Computed values

Formula  Symmetry  System  Theory  Remark  E_surf [J/m²]
orthorhombic N2OTaY (110)  Pmc2_1, orthorhombic  6.3 Å thick film  r2SCAN+D3(BJ)  -  1.7
orthorhombic Al2Ca3Si2 (010)  Immm, orthorhombic  6.7 Å thick film  PBEsol  -  1.0
tetragonal Au4BiPd5 (110)  P4/mmm, tetragonal  9.5 Å thick film  HISS  doubtful: it includes the strain energy of another functional's geometry  0.9
trigonal Mo2Nb4W3 (10-10)  P-3m1, trigonal  3.9 Å thick film  r²SCAN  -  3.1
CaMnF6  Fm-3m  (001) surface, 8.1 Å film  HSE06  -  0.3
tetragonal Ga3NbTi4 (101)  I4/mcm, tetragonal  11.2 Å thick film  r2SCAN+D3(BJ)-ATM  doubtful: it includes the strain energy of another functional's geometry  2.2
tetragonal InTa3 (110)  P4/mmm, tetragonal  7.2 Å thick film  r2SCAN+D3(BJ)  -  2.5
Sr3RhN3  P63/m  (0001) surface, 13.1 Å film  r2SCAN+SOC  -  0.8
Li2SrSe2  P-3m1  (11-20) surface, 6.4 Å film  LDA  doubtful: it includes the strain energy of another functional's geometry  0.7
Pd8AuIn2  Immm  (001) surface, 12.0 Å film  HSE06  doubtful: it includes the strain energy of another functional's geometry  1.4
tetragonal CaIrP (100)  I4_1md, tetragonal  8.3 Å thick film  r2SCAN+SOC  doubtful: it includes the strain energy of another functional's geometry  1.2
Ti4CoCu3  I4mm  (100) surface, 10.7 Å film  r²SCAN  -  1.9
monoclinic La2MnNiO6 (010)  -  8.1 Å thick film  r2SCAN+rVV10  -  1.7
trigonal BaLi2Sb2Sr (11-20)  P-3m1, trigonal  7.2 Å thick film  HSE06  -  0.7
orthorhombic Ag2GeK2Se4 (010)  Fddd, orthorhombic  10.2 Å thick film  HSE06  -  0.2
orthorhombic Al2FeMn (110)  Cmcm, orthorhombic  12.2 Å thick film  HSE06  doubtful: it includes the strain energy of another functional's geometry  1.2